DFT results

Compound	Case	Method	Remark	Enthalpy at 298 K relative to the separated reactants [kJ/mol]
reactant complex of the gas-phase abstraction WH2Cp2 + NH2 → WHCp2 + NH3	doublet	PW6B95-D3(BJ)//ωB97X-D3(BJ)	not checked against measurements; strong spin-orbit coupling is left out	-15.4
intermediate species in the vapor-phase ligand exchange of Co(CH2CHCH2)(CO)3 with AlH3 producing CoH(CO)3 and AlH2(CH2CHCH2)	singlet, with both the old and the new bonds, off the path	PW6B95-D3(BJ)//ωB97X-D3(BJ) (ωB97X-V for some structures)	not checked against measurements	-57.1
product complex of the gas-phase ligand exchange Rh(C2H4)2(acac) + Al(CH3)3 → Rh(C2H4)2(CH3) + Al(acac)(CH3)2	singlet; acac: acetylacetonate	PBE0-D3(BJ)//ωB97X-D3(BJ)	not checked against measurements	-143.7
the reactant complex of the gas-phase reaction HfCpCl3 + Si(OH)3(Si(OH)3) → Hf(Si(OH)3)CpCl2 + SiCl(OH)3	singlet; second reactant: a molecular model of an oxygen vacancy, which is an Si-Si bond; surface modeled: silica	r2SCAN-D4//ωB97X-D3(BJ)	not checked against measurements	-93.9